DFT results

Pt₂MnTa (No. 139); PBEsol+DMFT; maximum long-time d-shell magnetic moment in the paramagnetic phase: 2.880 Bohr magnetons; largest instantaneous d-shell magnetic moment: 3.196 Bohr magnetons